DFT results

rev-vdW-DF2//r2SCAN+rVV10 run on β-Si3N4(0001) with 6.0 F and 6.0 NH per nm², etch step (*N)SiF3 + *Si-F → *N-*Si + SiF4(g), where the two that stay were already bonded before the step (SiF4 leaving, with a neighbour's F; once the site has reacted with 2 HF), 1.50 nm² cell (remark: r2SCAN+rVV10 missed its lab check on desorption) finished: ΔEr for forming the separated products = 2.78 eV
optB88-vdW//rev-vdW-DF2 run on *AlFI → *AlI + *F on Al3Ti(110) (Al-terminated) (remark: this method puts whole depositions too far uphill) finished: reaction energy with each species adsorbed separately = 0.48 eV